Simulation summary

formula; space group; case; functional; largest displacement magnitude among host-lattice atoms [angstrom]
Ta3Mo; I4/mmm; neutral Ta vacancy (site 3 of 3), 32-atom cell; r²SCAN; 0.062
Sr2Pd3AsP2; Immm; neutral As_{i}, 32 atoms per supercell; r²SCAN; 2.466
NbAu2Ag; Cm; neutral Au_{i}, 36 atoms per supercell; r²SCAN; 2.057
Ta4Al2CN; P-3m1; neutral N interstitial, 32-atom cell; r²SCAN; 0.132